Calculated properties

A self-supporting film (orientation (100), thickness 1.1 nm) of cobalt silicide (CoSi) (space group P2₁3, no. 198) (20 atomic layers, both faces Co/Si-terminated and cut 0.87 Å above the next Co/Si layer, with 5.2 H atoms/nm² adsorbed in an ordered layer on the top face, 300 K, current along the less conductive in-plane <100> axis) was studied in PBEsol on rescaled r2SCAN geometries (remark: not checked against measurements; functionals differ widely on its moments), where its Sharvin conductance per unit width with E_F shifted by -0.2 eV equals 3.81 G₀/nm, its Sharvin conductance per unit width with E_F shifted by -0.1 eV equals 2.82 G₀/nm, its Sharvin conductance per unit width with E_F shifted by +0.1 eV equals 3.46 G₀/nm and its Sharvin conductance per unit width with E_F shifted by +0.2 eV equals 2.91 G₀/nm. the Al vacancy on Al/Li-terminated L12 Al3Li(111) (top atoms shifted to the lowest form found in the cut's own cell) was studied in RPBE (remark: not checked against measurements; its lowest form is Al vacancy plus Li on Al's site plus Al on Li's site; a lower form of the defect may exist; this form of the face wouldn't be stable in equilibrium), where its E_f,eff (300 °C, stoichiometric bulk reference) equals 0.30 eV. TiO₂ (anatase, 24 f.u.) with 2 of the Ti sites occupied by Sc and 1 of the O sites vacant (lowest arrangement found, stress-free, space group Pmm2, the ideal anatase cell's axes a ≤ b, single domain at 0 K and fixed strain) was studied in DFT (LDA) (remark: the same calculation in r2SCAN+rVV10 missed its lab check), where its avg. static dielectric constant κ equals 40.1, its zero-frequency relative permittivity along a equals 51.6, its b-axis static dielectric constant equals 44.7 and its zero-frequency relative permittivity for E ∥ c equals 24.0. The antiphase boundary on (110) in GaSb (space group F-43m) (with 2×10²⁰ free holes per cm³) was studied in PBEsol on r2SCAN geometries (remark: not checked against measurements), where its fault energy per unit area equals 165 mJ/m². Within LAK + Landauer transport, the Σ27 (552)[1-10] symmetric tilt grain boundary in fcc Al (remark: the same calculation in r2SCAN missed its lab check) is found to have a Sharvin-corrected specific resistance of 0.455 fΩ m², an electron reflection coefficient R (mean) of 38.1 % and a G/A (Landauer) of 0.8358 ×10¹⁵ S/m². cyclo[C(CH2CH3)CH2CH2CH2CH2] adsorbed on Rh(111) was studied in RPBE//rev-vdW-DF2 (remark: the same calculation in rev-vdW-DF2 missed its lab check), where its formation energy w.r.t. CH₄(g) + H₂(g) equals 7.04 eV. Within r2SCAN+rVV10, the reaction [C3H8N]* + HfCp(NMe2)3 → NMe2* + [C3H8N]Hf(C5H5)(NMe2)2* (HfCp(NMe2)3 = (cyclopentadienyl)tris(dimethylamido)hafnium) at a full inhibitor layer of trimethylamine (bound by NMe3 → C3H8N* + ½ H2; 3.2 per nm²), less one molecule per cell, on bare Ru(0001) (1.57 nm² cell) (remark: not checked against measurements; a product has no bond to the surface, and might desorb) is found to have an energy change of reaction from isolated reactants to adsorbed products of -0.13 eV. Within optB88-vdW//PBE0-D3(BJ), the gas-phase reaction Al(N(CH3)2)2Cp → Al(N(CH3)2)Cp + N(CH3)2 (remark: not checked against measurements) is found to have a reaction enthalpy at 298 K of 329.8 kJ/mol. Within ωB97M-V/SMD//B3LYP-D4, the scission of the silicon–oxygen bond in SiF₃-OGe(OH)₃ (a molecular model for the oxide of SiGe) by HF in water (3 further explicit waters, etchant at 1 mol/L, associative path) (remark: this method missed its lab check) is found to have an electronic energy change from the isolated reactants to intermediate 3 (adduct) of -83.5 kJ/mol, an electronic energy of TS4 (H transfer) relative to the separated reactants of -58.6 kJ/mol, an IM4 adduct electronic energy relative to the sum of the isolated reactant energies of -57.7 kJ/mol, a TS5 electronic energy for the Si–O scission step referenced to the reactants at infinite separation of -56.0 kJ/mol and an electronic energy change from the isolated reactants to the product complex of -72.5 kJ/mol. Mo-site Ge in free-standing 2H-MoTe₂ single layer was studied in r2SCAN+rVV10 (remark: not checked against measurements), where its formation energy when neutral (from diamond-structure Ge and bcc Mo) equals 3.19 eV. the gas-phase dissociation BH2(NH2) → BH(NH2) + H was studied in r2SCAN-D4//ωB97X-D3(BJ) (remark: not checked against measurements), where its bond dissociation energy (BDE) at 0 K equals 4.29 eV. A C atom (in C6H15O3Si; bonded to 2 H, O and C; one of 3 alike) of the adsorbed product of the step O-H* + Si(OEt)4 → O-Si(OEt)3* + EtOH on hydroxylated (1̄11) surface of monoclinic HfO₂ with 2.3 terminal and 2.3 bridging OH groups per nm² (coverage 0.76 per nm²) was studied in r2SCAN+rVV10 (remark: the product may have lower forms), where its length of the C–H bond equals 1.09 angstrom, its length of the C–O bond equals 1.44 angstrom, its d(C–C) equals 1.51 angstrom and its vertical position with respect to the top non-H surface atom prior to adsorption equals 1.4 angstrom. the gas-phase reaction Fe(CO)4(PEt3) → Fe(CO)4 + PEt3 was studied in ωB97M-V//PBE0-D3(BJ) (remark: this method missed its lab check; unsure, as CCSD(T) disagrees; a ground state's spin is unsure), where its BDE_298 equals 194.8 kJ/mol, its free energy change ΔG for the reaction at 298 K, 1 bar equals 127 kJ/mol, its free energy change ΔG for the reaction at 500 K, 1 bar equals 81 kJ/mol and its free energy change ΔG for the reaction at 700 K, 1 bar equals 35 kJ/mol. dissociation of adsorbed SiFI₂ into adsorbed SiI₂ and an adsorbed F atom on Si-terminated PtSi(011) (axes b < a < c) was studied in RPBE//rev-vdW-DF2, where its E_a from the adsorbed reactant equals 0.98 eV. the Rh-Al compound RhAl (space group Pm3̄m, no. 221) was studied in PBEsol on rescaled r2SCAN geometries (remark: not checked against measurements), where its bulk ballistic conductance per unit area along [101̄] at 300 K equals 0.423 ×10¹⁵ S/m². Within rev-vdW-DF2//r2SCAN+rVV10, the reaction O(surface) + 2 HBr(g) → 2 Br(surface) + H2O(g) on rearranged, initially bare β-Ga₂O₃(010) with 2.9 O/nm² each replaced by 2 Br (1.37 nm² cell) (remark: not checked against measurements; a rebuilt layer, which a real surface needn't reach) is found to have a ΔE_r averaged over coverage from 0 to this value of -2.41 eV and a mean differential reaction energy over the coverage step from 0.7 per nm² to this coverage of -2.23 eV. Within BEEF-vdW on rev-vdW-DF2 geometries, an ordered monolayer of the sulfonic acid C8H18O3S (R-SO3H → RSO3* + H*, R = octyl, H* on a surface anion) on bare monoclinic ZrO₂(1̄11) substrate (4.51 molecules per nm², 2 per cell) (remark: not checked against measurements) is found to have a monolayer formation energy per molecule from the uncoated substrate and the vapor (negative values favorable) of -2.14 eV. Within rev-vdW-DF2, an adlayer of EtCp on Si-terminated CoSi2(111) (1.12 nm² cell) is found to have a Φ at 3.6 adsorbates per nm² of 3.87 eV and a mean atoms-in-molecules (Bader) net charge per adsorbate at 3.6 per square nanometre of -0.84 e. the reaction Mo((CH3)3CN)2(N(CH3)2)2* → Mo(CH3C(CH2)(CH3)N)((CH3)3CN)(N(CH3)2)2* + H* on Mo(110) precovered with 2.3 (CH3)3CN per nm² (1.75 nm² cell) was studied in harmonic transition-state theory on RPBE//rev-vdW-DF2 (remark: may be too fast, as any rise to the separated fragments isn't counted; the reactant is unbound in this method, so this means little), where its log10(k_1/s⁻¹), forward step, T = 200 °C equals 7.5, its log10(k_1/s⁻¹), forward step, T = 300 °C equals 8.5 and its log10(k_1/s⁻¹), forward step, T = 400 °C equals 9.2. Within B2GP-PLYP-D3(BJ)//ωB97X-D3(BJ), the gas-phase dissociative ionization e⁻ + CHF2Cl → CHFCl⁺ + F + 2 e⁻ (remark: this method's mean absolute error is over its lab check's limit) is found to have a thermodynamic threshold energy at 0 K of 13.36 eV. An O atom (bonded to 3 In and 1 Zn; 3.02 Å from the defect) at an O vacancy (charge +2; the missing O was bonded to 3 In; nearest metals In at 2.1 Å, In at 2.4 Å, In at 2.5 Å, Ga at 3.1 Å and Zn at 3.5 Å) in amorphous In-Ga-Zn oxide (In:Ga:Zn = 5:1:3) was studied in DFT (r2SCAN) (remark: such values missed their lab check; a learned potential made the glass), where its nuclear quadrupole coupling constant C_Q of ¹⁷O equals 3.82 MHz and its EFG tensor asymmetry equals 0.23. An O atom (bonded to 1 In, 1 Ga and 1 Zn; 2.87 Å from the defect) at an O vacancy holding one H (charge -1; as H on metal; the missing O was bonded to 2 In and 1 Ga; nearest metals Ga at 1.7 Å, In at 1.9 Å, Ga at 3.3 Å, Zn at 3.6 Å and In at 3.7 Å) in a-InGaZnO₄ (low density, 4.75 g/cc) was studied in HSE06 on r2SCAN geometries (remark: such values missed their lab check; a learned potential made the glass; it may ionize in a larger cell; metals trap two of the electrons, and in HSE06 such forms are almost never as stable as charge +1), where its nuclear quadrupole coupling constant C_Q of ¹⁷O equals 5.14 MHz. The reaction [C5H7O2]* + WCl5 → Cl* + [C5H7O2]WCl4* at a full inhibitor layer of acetylacetone (enol) (bound by Hacac → C5H7O2* + ½ H2; 3.4 per nm²) on clean (100)-oriented TiN surface (1.78 nm² cell, gas at 10 Pa) was studied in transition-state theory on rev-vdW-DF2//r2SCAN+rVV10 (remark: not checked against measurements; each molecule is taken to wait as the bound ion; the adsorbed precursor is ionized, so this holds only at about one per cell; with estimated vibrations), where its Arrhenius activation energy of the surface reaction starting from the adsorbed state at 400 °C equals 2.24 eV, its log10[k(400 °C)/s⁻¹] for the adsorbed precursor state reacting equals -6.2 and its log₁₀ of the forward reaction rate per surface site (s⁻¹) at 400 °C, back reaction ignored equals -9.7. the Mo₂N(001) slab (β phase, Mo/N termination) with CH adsorbed was studied in optB88-vdW//rev-vdW-DF2 (remark: the same calculation in rev-vdW-DF2 missed its lab check), where its formation energy w.r.t. CH₄(g) + H₂(g) equals 0.38 eV. Within DFT (r2SCAN), a B substitutional on Si paired with a Ge substitutional on Si in beta-Si₃N₄ (charge -1, atom: Ge with 4 N at 1.81 to 1.86 Å, part of the defect) is found to have a net Bader charge on Ge in the ground state of 2.17 e. the aqueous cleavage of the Si-O bond of SiF3-OSi(OSiH3)3 (a cluster model of SiO2) by F⁻ (3 further explicit waters, etchant at 1 mol/L, associative path) was studied in ωB97M-V/SMD//B3LYP-D4 (remark: this method missed its lab check), where its ΔG of the reactant complex vs. separated reactants (25 °C) equals 28.5 kJ/mol, its Gibbs free energy of the first intermediate (adduct) relative to the separated reactants at 25 °C equals -40.1 kJ/mol, its Gibbs free energy of TS2 (Si–O bond formation) relative to the separated reactants at 25 °C equals -24.2 kJ/mol, its ΔG(IM2) relative to isolated reactants (adduct, T = 25 °C) equals -43.8 kJ/mol, its G_rel of the 3rd TS (3 H transfers, T = 25 °C, separated reactants as reference) equals -3.7 kJ/mol and its Gibbs energy ΔG at 25 °C of the third intermediate (an adduct) referenced to infinitely separated reactants equals -15.5 kJ/mol. Within ωB97M-V//ωB97X-D3(BJ), the dissociative (e,2e) ionization of gas-phase Fe(CO)₂(NO) to CO⁺ and neutral Fe(CO)(NO) (remark: not checked against measurements; spin-contaminated) is found to have a thermodynamic threshold energy at 0 K of 15.31 eV. A Zn atom (with a share of the trapped electrons; neighbours O at 1.99, 1.99 and 2.01 Å; nearest metal Zn at 2.64 Å; 1.71 Å from the defect) at an O vacancy (charge 0; the missing O was bonded to 4 Zn; nearest metals Zn at 1.7 Å, Zn at 1.8 Å, Zn at 2.0 Å, Zn at 2.1 Å and Zn at 2.8 Å) in amorphous In-Ga-Zn oxide (In:Ga:Zn = 1:1:4) was studied in DFT (r2SCAN) (remark: a learned potential made the glass), where its Δn_s in the atomic sphere relative to the same atom without the defect equals 0.05. wurtzite GaN with Sc on 50% of the cation sites ((0001) film at +1% biaxial strain, one quasi-random Ga24Sc24N48 cell, uniform polarization reversal through the layered hexagonal structure) was studied in DFT-PBEsol (remark: the same calculation in r2SCAN+rVV10 missed its lab check; real films switch at far lower fields), where its intrinsic E_c from the steepest slope of the path (forward) equals 11.5 MV/cm and its intrinsic coercive field from the maximum slope of the switching path, backward equals 11.4 MV/cm. A Cu substitutional on Ti in rutile (TiO₂) (charge +2, spin 5/2, about C1 symmetry, nucleus: Ti with 6 O at 1.82 to 2.13 Å, 3.19 Å from the atom with the most spin) was studied in hybrid DFT (HSE06) (remark: a lower, rearranged state exists), where its ∫(ρ↑ − ρ↓) dV over the atom's Voronoi cell equals -0.037 electrons, its spin-up minus spin-down s occupation in the atom's PAW sphere equals -0.003 electrons, its l = 1 component of the spin population in the atom's PAW sphere equals -0.006 electrons and its d-projected spin magnetization within the atom's PAW sphere equals -0.034 electrons. Within r2SCAN+rVV10, the removal of one surface atom as SiH2(g) on H-covered Si(100) at 13.5 H atoms/nm², starting from the clean p(2×2) buckled-dimer surface (1.18 nm² cell) (remark: not checked against measurements; a rebuilt layer, which a real surface needn't reach; an upper bound) is found to have a ΔE_removal at the most favorable site found, with any ligands drawn from the surface of 2.87 eV. Within r2SCAN-D4//ωB97X-D3(BJ), the HCO⁻ + O dissociation channel of electron attachment to an isolated O₂CH molecule (parent molecule: the neutral radical of the formato ligand) (remark: not checked against measurements) is found to have a thermodynamic threshold energy at 0 K of 4.37 eV.